crystal, space group, case, functional, remark, result
orthorhombic MgSiN2, #33, (010) plane strained biaxially by +2.4%, DFT-PBEsol, -, lowest zone-center optical phonon frequency (negative if imaginary) 203.0 cm⁻¹; average high-frequency dielectric constant 4.467
SrBaHf2O6, #65, constrained to the SrBaTi2O6 lattice, vdW-DF-cx, doubtful, directional harmonic mean hole mass ⟨1/mh*⟩⁻¹ 1.114 m₀
ScLuO3, #156, -, DFT-PBEsol, without LO-TO splitting, highest optical phonon frequency at Γ 550 cm⁻¹
K5SnAs3, #14, (001) plane strained biaxially by +1%, DFT (LDA), -, calculated VBM–CBM gap 0.55 eV